First-principles data

Crystal & Space group & System & Functional & Remark & Result \\
\hline
MoVTi2C4 & R3m, no. 160 & Ti-site Al (site 1 of 2), 1 in 8 & GGA-PBEsol & doubtful: the cells may differ in a second way, such as a distortion that only some of them made, so their differences needn't come from the stated change & mean density of states in a window of roughly ±0.4 eV centred on E_F 0.354 states/eV per atom \\
SnIrRuTi & I-4m2, no. 119 & neutral antisite Ru on the Ti sublattice, 32-atom cell & HSE & - & mean density of states in a window of roughly ±0.4 eV centred on E_F 0.212 states/eV per atom \\
Sn6Cu5Co & R-3, no. 148 & - & DFT-LDA & - & mean density of states in a window of roughly ±0.4 eV centred on E_F 0.468 states/eV per atom \\
hexagonal GaTe & - & - & rVV10 & - & mean density of states in a window of roughly ±0.4 eV centred on E_F 0.050 states/eV per atom \\
Al3Cu2 & P-3m1, no. 164 & - & PBEsol+SOC & - & mean density of states in a window of roughly ±0.4 eV centred on E_F 0.270 states/eV per atom \\
Ba3Mg2Al7 & R-3m & Hg substituting for Al (6-fold site), 1 in 28 & optB86b-vdW & - & mean density of states in a window of roughly ±0.4 eV centred on E_F 0.478 states/eV per atom \\
Hf3Nb4C2N5 & P1 & O substituting for N (site 3 of 5), 1 in 10 & r2SCAN+rVV10 & doubtful: the cells may differ in a second way, such as a distortion that only some of them made, so their differences needn't come from the stated change & mean density of states in a window of roughly ±0.4 eV centred on E_F 0.280 states/eV per atom \\
Au2Ti & I4/mmm, no. 139 & Ti-site Sn, 20% Sn & optB88-vdW+SOC & - & mean density of states in a window of roughly ±0.4 eV centred on E_F 0.774 states/eV per atom; M_tot per cell 0.474 μ_B; largest local magnetic moment (spin contribution) 0.093 μ_B; maximum absolute local orbital moment 0.017 μ_B \\
Co2MgP2 & I4/mmm, no. 139 & Mg-site Ca, 1 in 5 & r²SCAN & - & mean density of states in a window of roughly ±0.4 eV centred on E_F 0.580 states/eV per atom \\
BiAg4Sr2Sb3 & P-4m2, no. 115 & - & r2SCAN+SOC & - & mean density of states in a window of roughly ±0.4 eV centred on E_F 0.242 states/eV per atom \\
WNbS4 & P-6m2 & neutral W vacancy, 24-atom cell & rev-vdW-DF2 & - & mean density of states in a window of roughly ±0.4 eV centred on E_F 0.677 states/eV per atom \\
Au3Pd8 & C2/m, no. 12 & - & r²SCAN & - & mean density of states in a window of roughly ±0.4 eV centred on E_F 1.371 states/eV per atom \\
MoTa2Zr2C5 & Cm, no. 8 & C-site B (next to 6 Ta), 1 in 15 & GGA-PBEsol & - & mean density of states in a window of roughly ±0.4 eV centred on E_F 0.304 states/eV per atom \\
rutile-type RuO2 & - & Ru-site Na, 1 in 8 & SOGGA & - & mean density of states in a window of roughly ±0.4 eV centred on E_F 0.558 states/eV per atom \\
MoSi7C8 & I-4m2, no. 119 & Si-site Bi (site 2 of 2), 1 in 14 & rev-vdW-DF2 & - & mean density of states in a window of roughly ±0.4 eV centred on E_F 0.315 states/eV per atom; M_tot per cell 0.002 μ_B; largest local magnetic moment (spin contribution) 0.001 μ_B \\
GaRu2P & P4/mmm, no. 123 & - & r2SCAN+SOC & - & mean density of states in a window of roughly ±0.4 eV centred on E_F 0.238 states/eV per atom \\
SnRu & Cmmm, no. 65 & - & r²SCAN & - & mean density of states in a window of roughly ±0.4 eV centred on E_F 0.773 states/eV per atom; spin polarization near E_F -48.99 %; largest local magnetic moment (spin contribution) 0.812 μ_B \\
CdAl2Ag3Ba3Ge6 & F222, no. 22 & - & GGA-PBEsol & doubtful: it relaxed to a cell whose proportions differ from the given one's by over 8% & mean density of states in a window of roughly ±0.4 eV centred on E_F 0.281 states/eV per atom; excess enthalpy over a mechanical mixture of I-4m2 BaAgAlGe2 and I-4m2 BaAgCdGe2 -9.018 meV atom⁻¹ \\
cubic Laves phase ThMg2 & - & neutral B interstitial, 24-atom cell & MS-PBEl & - & mean density of states in a window of roughly ±0.4 eV centred on E_F 0.898 states/eV per atom \\
HfMo3Se2Te6 & P3m1 & Br substituting for Te (site 6 of 6), 1 in 24 & optB88-vdW & - & mean density of states in a window of roughly ±0.4 eV centred on E_F 0.246 states/eV per atom \\
TiZrHf3N5 & R3m, no. 160 & - & vdW-DF3-opt1 & - & mean density of states in a window of roughly ±0.4 eV centred on E_F 0.331 states/eV per atom \\
La9AlSn2 & P4/mmm & Bi substituting for Sn, 1 in 4 & r²SCAN & - & mean density of states in a window of roughly ±0.4 eV centred on E_F 1.166 states/eV per atom \\
Sn4CuAg4Au & Pm, no. 6 & - & PBEsol+D3 & - & mean density of states in a window of roughly ±0.4 eV centred on E_F 0.328 states/eV per atom \\
GaZnAg3Mg & P21/m, no. 11 & - & rMS-RPBEl & - & mean density of states in a window of roughly ±0.4 eV centred on E_F 0.271 states/eV per atom \\
In3RhMg12 & P4/mmm, no. 123 & In-site Ga (site 2 of 2), 1 in 6 & HSE & - & mean density of states in a window of roughly ±0.4 eV centred on E_F 0.375 states/eV per atom \\
Zr6CO2 & P-31m, no. 162 & - & HSE & - & mean density of states in a window of roughly ±0.4 eV centred on E_F 0.585 states/eV per atom; modulus of rigidity (Hill average) 68.16 GPa; Young's modulus E in the Hill approximation 180.5 GPa; elastic constant C11 288.6 GPa; elastic constant C12 119.8 GPa; elastic constant C13 106.6 GPa \\
Ni4Pt4Fe & I4/mmm, no. 139 & neutral Pt monovacancy, 27-atom cell & r2SCAN+rVV10 & - & mean density of states in a window of roughly ±0.4 eV centred on E_F 0.754 states/eV per atom; spin polarization near E_F -50.19 %; M_tot per cell 23.25 μ_B; largest local magnetic moment (spin contribution) 3.394 μ_B \\
D03-type AlV3 & - & neutral vanadium monovacancy (next to 8 V), 32-atom cell & SCAN+rVV10 & doubtful: the average over energy may be far from the value at the Fermi level itself, and can even change the other way & mean density of states in a window of roughly ±0.4 eV centred on E_F 0.960 states/eV per atom \\
CrB-type NbB & - & B-site Ga, 1 in 14 & HSE & - & mean density of states in a window of roughly ±0.4 eV centred on E_F 0.201 states/eV per atom \\
Ni5Co & Cmmm, no. 65 & Ni-site Au (site 2 of 3), 1 in 30 & GGA-PBEsol & - & mean density of states in a window of roughly ±0.4 eV centred on E_F 1.337 states/eV per atom; spin polarization near E_F -69.94 %; M_tot per cell 29.2 μ_B; largest local magnetic moment (spin contribution) 1.792 μ_B \\
Rh3La2MgGe4 & P-4m2, no. 115 & - & optB88-vdW & - & mean density of states in a window of roughly ±0.4 eV centred on E_F 0.611 states/eV per atom \\
CaCu2Zn3 & P6/mmm & neutral Cu vacancy, 36-atom cell & HSE & - & mean density of states in a window of roughly ±0.4 eV centred on E_F 0.374 states/eV per atom \\